{"compound": "AlH3I* → AlH2I* + H* on D0₂₃-ZrAl3(110), Al-terminated", "method": "optB88-vdW//rev-vdW-DF2", "remark": "the same calculation in rev-vdW-DF2 missed its lab check", "intrinsic activation energy of the surface step, from the adsorbed reactant [eV]": 0.09}